Calculated properties

Ca₂BiSbSe₄F₂ (space group Imma, no. 74) | optB88-vdW (remark: doubtful: it includes the strain energy of another functional's geometry) | energy of mixing from CaBiSe2F and CaSbSe2F in the P4/nmm structure: 1.459 meV/atom